CdHgSSe [P2221, #17], superlattice with a 1 + 1 repeat; Stillinger-Weber (force field); volume 26.4 Å³ per atom
PtNiSi [F-43m, #216]; rSCAN; volume 13.9 Å³ per atom